First-principles data

AgHg2InSe2S2 (No. 42) | MACE-MPA-0+D3(BJ) (machine-learned potential) | transverse speed of sound in a polycrystal: 1.206 km/s | elastic Debye temperature: 135.7 K
BaMoF6 (R-3) | PBEsol | transverse speed of sound in a polycrystal: 2.041 km/s | elastic Debye temperature: 238.5 K
CrFePd8Au2 (Fmmm) | PET-OMat-S (machine-learned potential) (remark: not the ground state) | transverse speed of sound in a polycrystal: 1.972 km/s | elastic Debye temperature: 265.4 K
Rh4As4Se3S (No. 8) | MACE-MPA-0+D3(BJ) (machine-learned potential) | transverse speed of sound in a polycrystal: 3.134 km/s | elastic Debye temperature: 399.0 K
Hf2TaIrO8 (No. 35) | r2SCAN | transverse speed of sound in a polycrystal: 3.034 km/s | elastic Debye temperature: 443.6 K
IrCuAl2 (No. 123) | LDA | transverse speed of sound in a polycrystal: 2.908 km/s | elastic Debye temperature: 413.4 K
PtPd3 (No. 65) | PBEsol | transverse speed of sound in a polycrystal: 2.063 km/s | elastic Debye temperature: 283.4 K
Al4Se5S (No. 1) | PET-OMAD-S+D3(BJ) (machine-learned potential) | transverse speed of sound in a polycrystal: 2.534 km/s | elastic Debye temperature: 295.8 K
Sr2Ni3AuZn4 (No. 38) | MACE-MPA-0 (machine-learned potential) | transverse speed of sound in a polycrystal: 1.841 km/s | elastic Debye temperature: 229.9 K
SrMgMnPt2 (No. 119) | PBEsol (remark: not the ground state) | transverse speed of sound in a polycrystal: 1.910 km/s | elastic Debye temperature: 234.1 K
HfTaPdSb3 (No. 24) | PET-MAD-S 1.6 (machine-learned potential) | transverse speed of sound in a polycrystal: 2.110 km/s | elastic Debye temperature: 254.1 K
Ga2BP3 (P3m1) | LDA | transverse speed of sound in a polycrystal: 4.126 km/s | elastic Debye temperature: 532.1 K
Ra3SrTe4 (No. 65) | PBEsol | transverse speed of sound in a polycrystal: 1.665 km/s | elastic Debye temperature: 157.2 K
Na2AcYTe3S (No. 6) | PET-OMat-S (machine-learned potential) | transverse speed of sound in a polycrystal: 1.663 km/s | elastic Debye temperature: 170.7 K
Sc3InBi2O4 (No. 38) | PBEsol | transverse speed of sound in a polycrystal: 1.995 km/s | elastic Debye temperature: 256.5 K
Pd4Al3In5 (No. 215) | PET-OMAD-S (machine-learned potential) | transverse speed of sound in a polycrystal: 1.787 km/s | elastic Debye temperature: 221.9 K
LaLu3S8 (No. 1) | PBEsol | transverse speed of sound in a polycrystal: 2.238 km/s | elastic Debye temperature: 266.4 K
In2GaAl2As5 (No. 119) | PBEsol | transverse speed of sound in a polycrystal: 2.640 km/s | elastic Debye temperature: 299.9 K
Fe2Ni2Tl (No. 166) | PBEsol | transverse speed of sound in a polycrystal: 1.699 km/s | elastic Debye temperature: 243.8 K
Na3VS2Se2 (No. 42) | PBEsol | transverse speed of sound in a polycrystal: 1.696 km/s | elastic Debye temperature: 200.4 K
ZnCd3As8 (No. 164) | PBEsol | transverse speed of sound in a polycrystal: 1.775 km/s | elastic Debye temperature: 216.0 K
CrB-type ZrAl (Cmcm) | PBEsol | transverse speed of sound in a polycrystal: 3.708 km/s | elastic Debye temperature: 457.1 K
Mg2Hg4Se3S3 (No. 1) | PBEsol | transverse speed of sound in a polycrystal: 1.541 km/s | elastic Debye temperature: 174.6 K
Ca2Co3Cu (R-3m) | PBEsol | transverse speed of sound in a polycrystal: 2.777 km/s | elastic Debye temperature: 373.2 K